Simulation summary

When La2Si2O7 (C2/m, monoclinic) is calculated with HSE06, the calculated E_gap is 6.22 eV. When Sr3ONF (Pnma) is calculated with a calculation of effective masses (r2SCAN on HSE06's structure, without spin-orbit coupling) (remark: or more), the hole effective mass in the heaviest direction is 50 m_0. When TiNb3Al8 (I4/mmm, tetragonal) is calculated with r2SCAN (remark: the magnetic order is undecided), the maximum magnetic moment on an individual atom is 0.38 μB, the saturation magnetic polarisation J_s is 0.02 T, the Fermi-level spin polarization magnitude is 11 % and the FM stabilisation energy against the most favourable competing order is 0.0 meV per magnetic atom. When Ca5Mg4N6 (C2/m, monoclinic) is calculated with r2SCAN, the density is 2.95 g/cc, the ΔE vs. competing phases is 60 meV/atom and the crystal binding energy relative to isolated atoms is 3.98 eV/atom. We ran r2SCAN on the (10-10) surface of MgHf3N4 (P63/mmc, hexagonal) and found that its surface energy σ is 1.96 J/m^2. When BiGe3Te4 (Pm, monoclinic) is calculated with optB86b-vdW, the density is 6.75 g/cc, the ΔE vs. competing phases is 90 meV/atom and the DOS at E_F is 0.27 per eV per atom. We ran r2SCAN+rVV10 on LiCa2IBr2ClF (P-1, triclinic) and found that its average volume per atom is 30.5 Å^3/atom. When Zn3ScN3 (P63/mmc, hexagonal) is calculated with r2SCAN, the density is 5.90 g/cc, the ΔE vs. competing phases is -9 meV/atom and the crystal binding energy relative to isolated atoms is 3.91 eV/atom.